DFT results

crystal  symmetry  case  functional  remark  calculated band gap [eV]  experiment
orthorhombic TiNi₂CuAl₂  Amm2  -  HISS  -  0.0  -
(100)-oriented monoclinic Co₂Pt₂Ni₃ surface  C2/m  thickness t = 4.0 Å  r²SCAN  -  0.0  -
orthorhombic CaScInO₄  Cmc2₁  -  GGA-PBEsol  -  3.3  -
orthorhombic CuAgIn₄Sb₂Se₄  C222  -  HSE  -  0.2  -
orthorhombic BaSrZnP₂  Cmc2₁  -  HSE  -  1.3  -
monoclinic InGa₂AlS₆  C2/c  -  GGA-PBEsol  -  1.2  -
tetragonal InSb₂O₄Br  P4/mmm  -  HSE  -  1.8  -
(001)-oriented monoclinic Cu₆Zn₅Ge surface  P2/m  thickness t = 12.7 Å  HSE  -  0.0  -
monoclinic Ga₂AlAsTe₂S  Cm  -  MGGAC  -  2.2  -
tetragonal Pd₅SnTe₂  I4/mmm  atomically thin sheet, 1L  HSE06+D3(BJ)  -  0.0  -
tetragonal Na₂H₄InO₄Cl  P4/nmm  -  GW (G0W0@r²SCAN)  -  6.4  -
BaSi2  P4332  -  TASK  -  0.5  BaSi2 (orthorhombic, BaSi2 type, Pnma): band gap = 1.3 eV (300 K, indirect; one of two listed values)
MgZrSb  -  (100)-oriented slab, ~11 Å thick, indexed on the ordered crystal's axes, outermost Mg replaced by Cd  HSEsol  -  0.0  -
beta-technetium trichloride  -  atomically thin sheet, 1L  HSE06+D3(BJ)  doubtful  1.0  -
tetragonal CuInSnSe₄  I4̄  -  HSE  -  1.4  CuInSnSe4 (tetragonal): band gap = 0.71 eV
tetragonal Cs₂MoOCl₅  I4mm  -  HSE12s  -  3.1  -